Crystal, Symmetry, System, Functional, Remark, Result
C5H5ClIN, P2_1/m, -, HSE06+D3, -, shortest N–neighbor distance in the first coordination shell 1.047 Å; d_max from N to its first coordination shell 1.047 Å
PbHgSe2, P4/mmm, in the PbHgTe2 lattice, HSE06, -, density of states within about 0.2 eV of the Fermi energy 0.331 states/eV per atom
Co3Pd5, P4/mmm, -, EAM (force field), -, volume per atom 13.6 A^3/atom
MgIn2Se2Te2, C2, "biaxial ε_∥ = -2.4%, (001) plane", OFR2, -, average electron effective mass 0.17 m₀
Rb3K2CuAsP, R-3m, "ordered, space group R-3m, 100% unlike pairs", PBEsol, doubtful, hole eff. mass (directional harmonic avg.) 1.391 m₀
Sc2NbSb, P4/mmm, -, r2SCAN, -, formation energy per atom -0.39 eV per atom
MgCd2HgS4, P3m1, -, r2SCAN, -, average electron effective mass 0.15 m₀
In8P3Sb5, Cm, Cm order with 54% unlike pairs, r2SCAN, -, lattice parameter a 14.80 Å; lattice parameter b 4.462 Å; length of lattice vector c 15.43 Å; density ρ 5.363 g/cm³; average nearest-neighbor distance 2.648 Å; β (conventional cell) 100.1 degrees